Computed values

[DFT-PBEsol] HgTe [F-43m] (remark: doubtful): polycrystalline longitudinal sound velocity = 2.695 km/s, transverse acoustic velocity vT in polycrystalline form = 1.205 km/s, ΘD (elastic) = 124.3 K [lab value: longitudinal speed of sound 2.76 km/s (298 K), Debye temperature 141.5 K]